Computed values

Crystal & System & Theory & Remark & k$_B$ T² d ln k/dT for the reaction from the adsorbed state at 250 °C [eV] & lg(k/s⁻¹) for the reaction starting from the adsorbed state, 250 °C & log10(k$_{rev}$/s⁻¹) at 250 °C & log10 of the forward turnover frequency in s⁻¹ at 250 °C, neglecting the reverse reaction \\
\hline
W (110), bare & reaction AlMe2(OiPr) → AlC4H10O* + CH3* (AlMe2(OiPr) = isopropoxodimethylaluminium) at a full inhibitor layer of butanethiol (bound by BuSH → C4H9* + S* + ½ H2; 2.7 per nm²), at a gas pressure of 10 Pa, in a 1.48 nm² simulation cell & transition-state theory on optB88-vdW//r2SCAN+rVV10 & not checked against measurements; from a constrained structure, not a true saddle; the inhibitors move aside, over an unknown barrier; the top may be a constrained point on the way into the layer; with estimated vibrations & 0.56 & 8.1 & 0.8 & 0.2 \\